Simulation summary

Calculations on a (110)-oriented cubic ZnPb surface [Pm-3m] (thickness t = 15.5 Å) with GGA-PBEsol (remark: doubtful: it includes the strain energy of another functional's geometry) yield a surface energy of 0.5 J/m2.

With PET-MAD-S 1.6+D3(BJ) (machine-learned potential), we obtain for a (100)-oriented polar orthorhombic ZrO2 surface (thickness t = 10.6 Å) a surface energy of 1.7 J/m2. In the lab, ZrO2 (monoclinic, P21/c) shows a mean surface energy of 1.9 J/m² (surface enthalpy, derived from calorimetric data).

With GGA-PBE, we obtain for the (001) surface of rock-salt HfN [Fm-3m] (11.3 Å film) a surface energy of 1.5 J/m2.

Calculations on a (100)-oriented tetragonal NaMnP surface [P4/nmm] (thickness t = 7.4 Å) with GGA-PBEsol yield a surface energy of 1.2 J/m2.

Calculations on the (100) surface of La2Ni2In [P4/mbm] (11.3 Å film) with r²SCAN yield a surface energy of 1.1 J/m2.

Calculations on the (11-20) surface of In2GaAs3 [P3m1] (8.5 Å film) with MACE-MPA-0 (machine-learned potential) yield a surface energy of 0.4 J/m2.

With GGA-PBEsol, we obtain for a (010)-oriented orthorhombic Co2Ge surface [Pnma] (thickness t = 5.7 Å) a surface energy of 2.1 J/m2.

Calculations on a (11-20)-oriented rhombohedral Mn2STe surface [R3m] (thickness t = 6.3 Å) with PET-OMat-S (machine-learned potential) yield a surface energy of 0.3 J/m2.